Calculated properties

crystal	symmetry	system	method	remark	result
YScS2	R-3m	-	r2SCAN	-	V/N 19.4 Å3/atom
cubic lithium platinum antimonide Li2PtSb	F-43m, No. 216	-	r2SCAN	-	V/N 15.7 Å3/atom
trigonal tin molybdenum oxide SnMoO2	P3m1, No. 156	-	rev-vdW-DF2	-	enthalpy of formation -1.27 eV atom⁻¹
tetragonal terbium tin telluride Tb5SnTe4	I4/m, No. 87	-	PBEsol	-	V/N 28.5 Å3/atom
tetragonal MgZr2Cu intermetallic	P4/mmm, No. 123	-	r2SCAN	-	largest atomic magnetic moment 0.50 μ_B; magnetic polarization J 0.00 T; absolute spin polarisation at the Fermi level 0.00 %; energy of the lowest non-ferromagnetic order relative to the ferromagnetic state -12 meV per magnetic atom
rhombohedral aluminum rhenium oxide Al31ReO48	R3, No. 146	-	r2SCAN	-	bulk modulus B0 255 GPa
orthorhombic strontium calcium magnesium phosphide SrCaMgP2	Cmc2_1, No. 36	-	G0W0 with spin-orbit coupling	-	calculated energy band gap 2.22 eV
trigonal cesium molybdenum chloride CsMo3Cl7	P-31c, No. 163	(2-1-12) face	r2SCAN+U+rVV10	-	specific surface energy 0.23 J/m²
monoclinic InLiTeSe	Cc, No. 9	-	r2SCAN+rVV10	-	theoretical density 4.68 g/cc; energy relative to competing phases 7 meV atom⁻¹; atomization energy per atom 3.25 eV atom⁻¹
DyCuW2O8	P-1	-	HSE06	4f levels left out	calculated lowest direct bandgap 2.54 eV; calculated band gap with SOC 2.30 eV
cubic Ta3Rh intermetallic	Pm-3n, No. 223	(2 1 0) face	PBEsol	-	specific surface energy 3.09 J/m²
Co2Ga	Pnma	-	r2SCAN	-	bulk modulus B0 163 GPa
MgBe2Se3	Cc	-	r2SCAN+U, scaled to measurement	-	Mn²⁺ emission energy (r2SCAN+U) 2.16 eV
Y2Fe3Al	R-3m	(11-23) surface	r2SCAN	-	vacuum work function 3.36 eV
Tm7Ta8MoC16	P-1	-	r2SCAN	-	bulk modulus B0 242 GPa
rhombohedral ZrCs2Te3O12	R-3m, No. 166	-	r2SCAN+rVV10	-	bulk modulus B0 124 GPa
tetragonal zinc indium tin antimonide ZnIn2SnSb4	I-42m, No. 121	point defect Hf(In)	a hydrogen-like model (on r2SCAN's band mass)	a hydrogen-like estimate	HSE06 depth of the defect's deepest level from the nearer band edge 0.00 eV; HSE06 hafnium donor ionization energy 0.00 eV
Li2GeF6	P321	(10-12) surface	r2SCAN	-	specific surface energy 0.42 J/m²
Zr2Ge	I4/mcm	-	r2SCAN+rVV10	-	net magnetic moment μ 0.00 Bohr magnetons per atom
Ba2Ag5Sn3	P4mm	(111) surface	r2SCAN+rVV10	-	specific surface energy 0.85 J/m²
Mg2RuGa	P63/mmc	-	r2SCAN	-	net magnetic moment μ 0.00 Bohr magnetons per atom
tetragonal tungsten silicide W3Si4	I4/mmm, No. 139	(1 1 0) face	r2SCAN	-	specific surface energy 2.39 J/m²
tetragonal NaIrBi intermetallic	P4/nmm, No. 129	elements: metals	r2SCAN	-	minimum site-exchange energy of two unlike atoms 1.70 eV
cubic strontium cobalt tantalum oxide Sr2CoTaO6	Fm-3m, No. 225	-	r2SCAN+U	-	theoretical density 7.23 g/cc
tetragonal Y2Mg2Os intermetallic	I4/mmm, No. 139	-	r2SCAN+rVV10	-	theoretical density 5.84 g/cc; energy relative to competing phases 4 meV atom⁻¹; atomization energy per atom 4.35 eV atom⁻¹; density of states at the Fermi level 0.43 per eV per atom
tetragonal strontium cobalt arsenide SrCo2As2	I4/mmm, No. 139	-	r2SCAN	-	bulk modulus B0 75 GPa
chalcopyrite SnMgP2	-	point defect Li(Mg)	the study of a defect (r2SCAN, against HSE06's band edges)	-	E_form (mid-gap Fermi level, growth conditions favoring the defect) 0.76 eV
calcite-type AlBO3	R-3c	neutral Al vacancy	r2SCAN+rVV10 with the RPA's correction	-	RPA-corrected aluminum vacancy formation energy 15.24 eV
triclinic Mo15VFeMg7O56	P1, No. 1	-	r2SCAN+U	the magnetic order is undecided	largest atomic magnetic moment 4.01 μ_B; magnetic polarization J 0.05 T; energy of the lowest non-ferromagnetic order relative to the ferromagnetic state 0.0 meV per magnetic atom
tetragonal magnesium manganese telluride MgMnTe2	P-4m2, No. 115	(0 0 1) face	r2SCAN+rVV10	-	specific surface energy 0.56 J/m²
rhombohedral Nd2SiI2	R-3m, No. 166	-	HSE06+D3	4f levels left out	calculated energy band gap 0.25 eV
MoCoP2	P63/mmc	(11-28) surface, no spin	r2SCAN	-	specific surface energy 1.96 J/m²